iron tungstate (#2), element: O by harmonic phonons (r2SCAN+U, with PBEsol+U's Born charges) -> RMS displacement of O along one axis at 0 K (r2SCAN+U) 0.0544 angstrom, RMS displacement of O along one axis at 298 K (r2SCAN+U) 0.081 angstrom